Simulation summary

Pt1 S8 Sn2 V1, two-dimensional (2D) nanosheet, in-plane strain: -1.6%, biaxial; PBE; net magnetization: 0.08 μB per atom
Li2Mn3O6 (P-1); r²SCAN; net magnetization: 0.00 μB per atom
Au2 Fe1 Ni1 (P4/mmm); PBEsol (remark: not the ground state); net magnetization: 0.92 μB per atom
Nb4MnAs (P4/mcc); PBE; net magnetization: 0.00 μB per atom
Co1 Fe2 Mn1 Ni8 (Pmmm); WC; net magnetization: 1.29 μB per atom
In1 Mn3 Sb1 Ti3 (Amm2); r²SCAN (remark: doubtful); net magnetization: 0.74 μB per atom
Co3 S1 Se1 Si2 (R3m); LDA; net magnetization: 0.00 μB per atom
Ba2 O6 Ru1 Ta1 (P4/mmm); PBE; net magnetization: 0.10 μB per atom
Lu1 Mn2 Na1 O6 (Pmn2_1); r²SCAN; net magnetization: 0.60 μB per atom
Ag1 Fe1 O4 Si1 (Pnma); r²SCAN; net magnetization: 0.00 μB per atom
Ge2 O5 V2 (P-3m1); HSE06; net magnetization: 0.27 μB per atom
Co15Al4 (P4/mmm); WC; net magnetization: 1.08 μB per atom
RbLaRu2O6 (P4/mmm); r²SCAN; net magnetization: 0.40 μB per atom
Fe3Co2Pt (P4/mmm); PBE; net magnetization: 2.03 μB per atom
Cd1 Cu1 O2 (P3m1), +0.8% [0001] uniaxial strain; PBEsol (remark: doubtful); net magnetization: 0.16 μB per atom
Au7 Mo1 (Fm-3m); r²SCAN; net magnetization: 0.50 μB per atom
Al1 Cu1 Mn2 (Pmmm); r²SCAN+rVV10; net magnetization: 1.61 μB per atom
K4CrPtF12 (R-3m), +1% biaxial strain in the (0001) plane; PBE; net magnetization: 0.11 μB per atom
F4 Li2 O1 V1 (Cmcm); PBE+U; net magnetization: 0.12 μB per atom
Al1 Co1 Cu2 (P4/mmm); LDA; net magnetization: 0.29 μB per atom
Li3FeN2 (Ibam), at 8 GPa; RPBE; net magnetization: 0.16 μB per atom
BaLaMn2Sb4 (I4mm), +1.2% biaxial strain in the (110) plane; PBE; net magnetization: 0.00 μB per atom
Ba2 Fe1 Nb1 O6 (Fm-3m); LDA; net magnetization: 0.49 μB per atom
Sc2OsCo2Ga10 (P4/mbm); PBE; net magnetization: 0.00 μB per atom